When a (010)-oriented double perovskite Ca2FeReO6 surface (11.1 Å thick) is calculated with GGA-PBEsol (remark: doubtful), the nearest-neighbor distance averaged over all atoms is 1.954 Å, the slab thickness d between the centres of the outermost atoms is 11.24 Å and the shortest interatomic contact is 1.734 Å.